Simulation summary

According to DFT-r2SCAN, Sr4PdCu3 [Pmm2] has a width of the hyperbolic frequency range of 0.00 eV and a mean imaginary part of the interband dielectric function from 800 to 2500 nm of 21.
At the r²SCAN+rVV10 level, LiTlBr4 [I-4] shows an enthalpy of formation of -0.94 eV atom⁻¹.
At the r²SCAN+rVV10 shifted to the HSE06 gap level, W2MoSe4S2 [P3m1] shows an index of refraction at 589 nm for light polarized perpendicular to the c-axis of 4.66 and an index of refraction for c-polarized light (589 nm) of 3.17.
According to DFT-HSE06, Fr$_4$VS$_4$ [P4$_2$/nmc] has a computed band-gap energy of 1.83 eV.
According to DFT-r2SCAN, Mg3Hf2In3 [Pmmm] has a Hf 5d contribution to N(E$_F$) in states per eV per Hf atom of 0.95, an In 5s contribution to N(E$_F$) in states per eV per In atom of 0.014 and an In 5p contribution to N(E$_F$) in states per eV per In atom of 0.16.
At the DFT-r2SCAN level, Cs$_2$Cr$_2$O$_7$ [P$\bar{1}$] shows an average Cs Bader charge of 0.92 e, an average Cr Bader charge of 2.17 e and an average O Bader charge of -0.88 e.
According to DFT-r2SCAN, V$_5$CrGa$_2$ [I4/mmm] has a V/N of 13.3 Å^3/atom.
According to r²SCAN+rVV10 shifted to the HSE06 gap, C$_{12}$H$_{10}$CuN$_2$O$_6$ [Cc] has an index of refraction at 589 nm approximately perpendicular to the bc-plane of 1.63, a refractive index along the b axis at 589 nm of 1.99 and a n (λ = 589 nm, E at 9° to c) of 2.02.
At the r²SCAN+U level, YFeTeO$_6$ [P$\bar{3}$1c] shows a compression modulus of 156 GPa.
According to r²SCAN+rVV10, K$_2$MoO$_2$S$_2$ [C2/c] has a B/G ratio of 2.28, a longitudinal speed of sound of 3.49 km s⁻¹, a shear wave velocity of 1.83 km s⁻¹, an average speed of sound of 2.05 km s⁻¹, a Debye temperature of 216 K and a minimal lattice thermal conductivity (k$_{min}$) of 0.50 W/m·K.
According to DFT-r2SCAN, BaPa$_4$O$_{10}$ [I4/mmm] has a magnetic moment of 0.12 μB per atom.
According to r²SCAN+rVV10, Ca$_3$OTe$_2$ [C2/c] has an energy offset between the first and second valence bands of 0.00 eV.
According to DFT-r2SCAN, Pt$_2$GaSb [P$\bar{6}$m2] has a main component V$_{zz}$ of the EFG tensor at Ga of 4.44 ×10²¹ V/m², an electric field gradient asymmetry η at the gallium nucleus of 0.00, a Ga quadrupolar coupling magnitude of 18.4 MHz, a highest ν$_{NQR}$(Ga) of 9.18 MHz, a main component V$_{zz}$ of the EFG tensor at Sb of 3.11 ×10²¹ V/m² and an electric field gradient asymmetry η at the antimony nucleus of 0.00.
According to DFT-r2SCAN, Na6Cu9(PO4)8 [P-1] has a μ_0M_s of 0.019 T.
According to DFT-r2SCAN, LiBi$_2$TaS$_6$ [R3] has a mean Li Bader volume of 3.8 Å³, a mean Bi Bader volume of 23.0 Å³, a mean Ta Bader volume of 12.2 Å³ and a mean S Bader volume of 28.7 Å³.
At the DFT-r2SCAN level, Mg$_6$Zn$_5$Ga [Cmmm] shows a mean Mg Bader volume of 6.4 Å³, a mean Zn Bader volume of 28.2 Å³ and a mean Ga Bader volume of 31.3 Å³.